Calculated properties

Within PBEsol ΔSCF on r2SCAN+rVV10 geometries, a surface Si atom (bonded to H and 2 Si, and to C of the adsorbate; 1.4 Å below the adsorbate-free surface's top heavy atom) beside reacted C2H2 (inserted into a surface Si-Si bond) on Si(100)-2×1 surface saturated with H–Si–Si–OH dimers, all oriented the same way within a row (adsorbate coverage of 0.85 per nm²) (remark: the surface is metastable, as it has a lower form; other products may be lower) is found to have a core-level Si 2p3/2 binding energy (from the vacuum level of the adsorbate-free surface, calibrated to one measured line) of 104.05 eV and a core-level Si 2p3/2 binding-energy shift (relative to the substrate's own line) of 0.34 eV.